Computed values

[r²SCAN+rVV10] NbOI₂-structured NbOI₂ in the monolayer limit, at -1% biaxial strain, uniform polarization reversal at fixed lattice, at the transition state (remark: not checked against measurements): minimum Nb–O distance for 6-fold coordinated Nb = 1.89 Å, largest Nb-O separation within the 6-atom coordination shell of Nb = 1.97 Å, minimum Nb–I distance for 6-fold coordinated Nb = 2.78 Å, largest Nb-I separation within the 6-atom coordination shell of Nb = 2.89 Å